Computed values

O₂Si≡Si• centre near the SiO2/Si(001) interface, model 2, 0.9 Å into the amorphous SiO2 from interface 1, total charge 0, reaction: Si-F + H2O → Si-OH + HF | HSE06 hybrid DFT (remark: one path at one site in one model; the products have a lower arrangement; not checked against measurements) | E_final − [E(isolated neutral passivated site) + E(H2O, gas)]: 0.33 eV
an As dangling bond (backed by one Al, one Ga and one In) near the interface of Al2O3 on As-terminated In0.5Ga0.5As(001), 1.1 Å into the In0.5Ga0.5As from interface 1, the upper As-terminated (001) face of In0.5Ga0.5As against Al2O3, total charge 0, reaction: As-H + H2O → As-OH + H2 | r2SCAN+rVV10 (remark: one path at one site in one model; an end point may not be fully relaxed; may include a change elsewhere in the stack; the path dips below its end; not checked against measurements) | E_final − [E(isolated neutral passivated site) + E(H2O, gas)]: 1.00 eV